Formula  Space group  Case  Method  Remark  Result
ZnInGaO4  R3m  Y on Ga's site, ordered model, neutral, averaged over directions  r2SCAN + T-matrix and Boltzmann transport  this method missed its lab check; the real, disordered material conducts heat much less well  defect concentration giving ΔκL/κL,0 = −10% at room temperature 1e+20 per cm³
Si(100)-(2×1), with one H on each dimer atom  -  etch step (*Si)2Si(OH)2 + OH(g) → (*Si)Si(OH)3 + *Si• (OH• breaking the Si-Si back bond; once the site has reacted with 1 H2O), 1.18 nm² cell  r2SCAN+rVV10  not checked against measurements  reaction energy ΔEr from the isolated reactants to the product -2.52 eV; reaction energy relative to the separated reactants, at the most favorable site found -2.94 eV